Ga2Al5As5Bi2 (R3m) | PBEsol | V/N: 25.1 A^3/atom
Cd2PbSeSnTe3 (Pm) | r²SCAN | V/N: 34.4 A^3/atom